We ran PBEsol on Al₂Pt₄ScY [P-6m2, no. 187] (remark: without LO-TO splitting) and found that its top zone-centre optical mode is 317 cm⁻¹.